{"compound": "CoInSn", "space_group": "F-43m", "method": "DFT (r2SCAN)", "cobalt 3d density of states at the Fermi energy per eV per cobalt atom": 1.18, "indium 5s density of states at the Fermi energy per eV per indium atom": 0.041, "indium 5p density of states at the Fermi energy per eV per indium atom": 0.29, "tin 5s density of states at the Fermi energy per eV per tin atom": 0.033, "tin 5p density of states at the Fermi energy per eV per tin atom": 0.33}
{"compound": "Sc6Mg5Bi", "space_group": "Cmmm, #65", "method": "DFT (r2SCAN)", "scandium 3d density of states at the Fermi energy per eV per scandium atom": 1.18, "bismuth 6s density of states at the Fermi energy per eV per bismuth atom": 0.006, "bismuth 6p density of states at the Fermi energy per eV per bismuth atom": 0.12}
{"compound": "La4GeAs2Te", "space_group": "P2/m, #10", "method": "r2SCAN+rVV10", "lanthanum 5d density of states at the Fermi energy per eV per lanthanum atom": 0.14, "lanthanum 4f density of states at the Fermi energy per eV per lanthanum atom": 0.027, "germanium 4s density of states at the Fermi energy per eV per germanium atom": 0.001, "germanium 4p density of states at the Fermi energy per eV per germanium atom": 0.34, "arsenic 4s density of states at the Fermi energy per eV per arsenic atom": 0.001, "arsenic 4p density of states at the Fermi energy per eV per arsenic atom": 0.073}
{"compound": "BaRh2AsP", "space_group": "I4mm, #107", "method": "DFT (r2SCAN)", "barium 5d density of states at the Fermi energy per eV per barium atom": 0.69, "rhodium 4d density of states at the Fermi energy per eV per rhodium atom": 0.74, "arsenic 4s density of states at the Fermi energy per eV per arsenic atom": 0.041, "arsenic 4p density of states at the Fermi energy per eV per arsenic atom": 0.51, "phosphorus 3p density of states at the Fermi energy per eV per phosphorus atom": 0.34}
{"compound": "Sc4GeSeS2", "space_group": "P2/m", "method": "DFT (r2SCAN)", "scandium 3d density of states at the Fermi energy per eV per scandium atom": 0.61, "germanium 4s density of states at the Fermi energy per eV per germanium atom": 0.003, "germanium 4p density of states at the Fermi energy per eV per germanium atom": 0.11, "selenium 4p density of states at the Fermi energy per eV per selenium atom": 0.065, "sulfur 3p density of states at the Fermi energy per eV per sulfur atom": 0.049}
{"compound": "W2MoTe4S2", "space_group": "P3m1, #156", "method": "r2SCAN+rVV10", "tungsten 5d density of states at the Fermi energy per eV per tungsten atom": 0.13, "molybdenum 4d density of states at the Fermi energy per eV per molybdenum atom": 0.085, "tellurium 5s density of states at the Fermi energy per eV per tellurium atom": 0.00, "tellurium 5p density of states at the Fermi energy per eV per tellurium atom": 0.032, "sulfur 3p density of states at the Fermi energy per eV per sulfur atom": 0.003}
{"compound": "RbTl4F12", "space_group": "Im-3m, #229", "method": "DFT (r2SCAN)", "thallium 6s density of states at the Fermi energy per eV per thallium atom": 0.17, "thallium 6p density of states at the Fermi energy per eV per thallium atom": 0.018, "fluorine 2p density of states at the Fermi energy per eV per fluorine atom": 0.021}
{"compound": "BaPd2Ge2", "space_group": "I4/mmm", "method": "DFT (r2SCAN)", "barium 5d density of states at the Fermi energy per eV per barium atom": 0.51, "palladium 4d density of states at the Fermi energy per eV per palladium atom": 0.34, "germanium 4s density of states at the Fermi energy per eV per germanium atom": 0.055, "germanium 4p density of states at the Fermi energy per eV per germanium atom": 0.61}
{"compound": "Sc2Ni2Ga3", "space_group": "C2/m, #12", "method": "DFT (r2SCAN)", "scandium 3d density of states at the Fermi energy per eV per scandium atom": 1.08, "nickel 3d density of states at the Fermi energy per eV per nickel atom": 0.57, "gallium 4s density of states at the Fermi energy per eV per gallium atom": 0.036, "gallium 4p density of states at the Fermi energy per eV per gallium atom": 0.42}
{"compound": "Pd6SiBi2", "space_group": "Immm, #71", "method": "DFT (r2SCAN)", "palladium 4d density of states at the Fermi energy per eV per palladium atom": 0.19, "silicon 3p density of states at the Fermi energy per eV per silicon atom": 0.28, "bismuth 6s density of states at the Fermi energy per eV per bismuth atom": 0.046, "bismuth 6p density of states at the Fermi energy per eV per bismuth atom": 0.53}
{"compound": "Co2CrGa Heusler alloy", "method": "DFT (r2SCAN)", "cobalt 3d density of states at the Fermi energy per eV per cobalt atom": 0.42, "chromium 3d density of states at the Fermi energy per eV per chromium atom": 1.00, "gallium 4s density of states at the Fermi energy per eV per gallium atom": 0.032, "gallium 4p density of states at the Fermi energy per eV per gallium atom": 0.093}
{"compound": "BaInSe2", "space_group": "P2_1/c, #14", "method": "r2SCAN+rVV10", "barium 5d density of states at the Fermi energy per eV per barium atom": 0.032, "indium 5s density of states at the Fermi energy per eV per indium atom": 0.18, "indium 5p density of states at the Fermi energy per eV per indium atom": 0.068, "selenium 4p density of states at the Fermi energy per eV per selenium atom": 0.083}
{"compound": "Ti3NbFe", "space_group": "C2/m, #12", "method": "DFT (r2SCAN)", "titanium 3d density of states at the Fermi energy per eV per titanium atom": 0.75, "niobium 4d density of states at the Fermi energy per eV per niobium atom": 0.55, "iron 3d density of states at the Fermi energy per eV per iron atom": 0.49}
{"compound": "BaNiZr2N4", "space_group": "Cmcm, #63", "method": "DFT (r2SCAN)", "barium 5d density of states at the Fermi energy per eV per barium atom": 0.033, "nickel 3d density of states at the Fermi energy per eV per nickel atom": 0.47, "zirconium 4d density of states at the Fermi energy per eV per zirconium atom": 0.045, "nitrogen 2p density of states at the Fermi energy per eV per nitrogen atom": 0.091}
{"compound": "ScCrAs2", "space_group": "R-3m, #166", "method": "DFT (r2SCAN)", "scandium 3d density of states at the Fermi energy per eV per scandium atom": 0.15, "chromium 3d density of states at the Fermi energy per eV per chromium atom": 0.10, "arsenic 4s density of states at the Fermi energy per eV per arsenic atom": 0.002, "arsenic 4p density of states at the Fermi energy per eV per arsenic atom": 0.083}
{"compound": "MgZrAuIn", "space_group": "Pmmm, #47", "method": "DFT (r2SCAN)", "zirconium 4d density of states at the Fermi energy per eV per zirconium atom": 1.37, "gold 5d density of states at the Fermi energy per eV per gold atom": 0.14, "indium 5s density of states at the Fermi energy per eV per indium atom": 0.015, "indium 5p density of states at the Fermi energy per eV per indium atom": 0.24}
{"compound": "CaY5Te6", "space_group": "C2/m, #12", "method": "r2SCAN+rVV10", "calcium 3d density of states at the Fermi energy per eV per calcium atom": 0.26, "yttrium 4d density of states at the Fermi energy per eV per yttrium atom": 0.90, "tellurium 5s density of states at the Fermi energy per eV per tellurium atom": 0.007, "tellurium 5p density of states at the Fermi energy per eV per tellurium atom": 0.070}
{"compound": "Y2Rh5Zn2Ga", "space_group": "P4/mbm", "method": "DFT (r2SCAN)", "yttrium 4d density of states at the Fermi energy per eV per yttrium atom": 0.39, "rhodium 4d density of states at the Fermi energy per eV per rhodium atom": 0.58, "zinc 3d density of states at the Fermi energy per eV per zinc atom": 0.016, "gallium 4s density of states at the Fermi energy per eV per gallium atom": 0.044, "gallium 4p density of states at the Fermi energy per eV per gallium atom": 0.43}
{"compound": "EuPt2Si2", "space_group": "P4/nmm", "method": "DFT (r2SCAN)", "europium 5d density of states at the Fermi energy per eV per europium atom": 0.43, "europium 4f density of states at the Fermi energy per eV per europium atom": 1.48, "platinum 5d density of states at the Fermi energy per eV per platinum atom": 0.29, "silicon 3p density of states at the Fermi energy per eV per silicon atom": 0.32}
{"compound": "ZrIr2Si2", "space_group": "I4/mmm, #139", "method": "DFT (r2SCAN)", "zirconium 4d density of states at the Fermi energy per eV per zirconium atom": 0.69, "iridium 5d density of states at the Fermi energy per eV per iridium atom": 0.24, "silicon 3p density of states at the Fermi energy per eV per silicon atom": 0.10}
{"compound": "CaRh2As2", "space_group": "I4/mmm, #139", "method": "DFT (r2SCAN)", "calcium 3d density of states at the Fermi energy per eV per calcium atom": 0.30, "rhodium 4d density of states at the Fermi energy per eV per rhodium atom": 0.73, "arsenic 4s density of states at the Fermi energy per eV per arsenic atom": 0.038, "arsenic 4p density of states at the Fermi energy per eV per arsenic atom": 0.33}
{"compound": "Pd7Al2Si2", "space_group": "Imm2, #44", "method": "DFT (r2SCAN)", "palladium 4d density of states at the Fermi energy per eV per palladium atom": 0.13, "aluminum 3p density of states at the Fermi energy per eV per aluminum atom": 0.26, "silicon 3p density of states at the Fermi energy per eV per silicon atom": 0.28}
{"compound": "Ca2MnCrN4", "space_group": "Pmmn, #59", "method": "DFT (r2SCAN)", "calcium 3d density of states at the Fermi energy per eV per calcium atom": 0.017, "manganese 3d density of states at the Fermi energy per eV per manganese atom": 0.11, "chromium 3d density of states at the Fermi energy per eV per chromium atom": 0.11, "nitrogen 2p density of states at the Fermi energy per eV per nitrogen atom": 0.031}
{"compound": "CaLa2Cu4Si4", "space_group": "Immm, #71", "method": "DFT (r2SCAN)", "calcium 3d density of states at the Fermi energy per eV per calcium atom": 0.40, "lanthanum 5d density of states at the Fermi energy per eV per lanthanum atom": 0.62, "lanthanum 4f density of states at the Fermi energy per eV per lanthanum atom": 0.076, "copper 3d density of states at the Fermi energy per eV per copper atom": 0.11, "silicon 3p density of states at the Fermi energy per eV per silicon atom": 0.40}